Computed values

| Compound | Space group | Theory | Remark | ΔH_f [eV atom⁻¹] |
|---|---|---|---|---|
| ordered CdSe0.5Te0.5 | #166 | LDA | doubtful: it includes the strain energy of another functional's geometry | -0.3 |